First-principles data

At the WC level, Ti substituting for Zr (Ti(Zr)) (17-fold site) in hexagonal C1 Sb3 Zr5 (P63/mcm) (1/20 substitution) shows a density of states within about 0.4 eV of the Fermi level of 0.551 states/eV per atom. At the HSE06 level, F substituting for O (F(O)) (site 7 of 8) in monoclinic Ca1 La3 O12 Ti4 (Pm) (1/24 substitution) (remark: doubtful: the cells may differ in a second way, such as a distortion that only some of them made, so their differences needn't come from the stated change) shows a density of states within about 0.4 eV of the Fermi level of 0.224 states/eV per atom. At the LDA level, orthorhombic C1 Co1 Cr2 (Pnma) shows a density of states within about 0.4 eV of the Fermi level of 0.955 states/eV per atom. At the MS2 level, S substituting for Se (S(Se)) in tetragonal Se1 Si2 Te1 Zr2 (P4mm) (25% S-doped) (remark: doubtful: differences from other cells or methods may come from unequal k-meshes, smearings or other settings) shows a density of states within about 0.4 eV of the Fermi level of 0.175 states/eV per atom. According to HSE06, PdNi2Ag3In9 (P3m1) has a density of states within about 0.4 eV of the Fermi level of 0.239 states/eV per atom. According to TM, MnAu2Al (P4/mmm) (remark: not the ground state) has a density of states within about 0.4 eV of the Fermi level of 0.471 states/eV per atom, a spin polarisation near the Fermi level of -33.30 % and a largest spin moment on one atom of 3.891 μB. According to HSE06, Nb substituting for Al (Nb(Al)) in L10 MnAl (25% Nb-doped) has a density of states within about 0.4 eV of the Fermi level of 0.337 states/eV per atom, a spin polarisation near the Fermi level of -0.01 %, a net spin moment of the cell of 12.7 μB and a largest spin moment on one atom of 3.882 μB. According to LDA, tetragonal Ge1 Mn6 N2 Zn1 (P4/mmm) has a density of states within about 0.4 eV of the Fermi level of 1.270 states/eV per atom, a spin polarisation near the Fermi level of -9.07 % and a largest spin moment on one atom of 2.128 μB. At the r2SCAN level, monoclinic Ni1 Si2 Zr2 (C2/m) shows a density of states within about 0.4 eV of the Fermi level of 0.511 states/eV per atom. According to r2SCAN, the neutral C vacancy (V(C)) (next to 6 Hf) in rhombohedral C3 Hf2 O1 Zr2 (R-3m) (supercell size: 32 atoms) has a density of states within about 0.4 eV of the Fermi level of 0.261 states/eV per atom. At the HISS level, Ta substituting for Hf (Ta(Hf)) (8-fold site) in hexagonal Cu1 Hf5 Pb3 (P63/mcm) (5% Ta-doped) shows a density of states within about 0.4 eV of the Fermi level of 0.573 states/eV per atom. According to HSE06, Si substituting for In (Si(In)) in hexagonal In3 Mg4 (P63/m) (16.7% Si-doped) has a density of states within about 0.4 eV of the Fermi level of 0.371 states/eV per atom.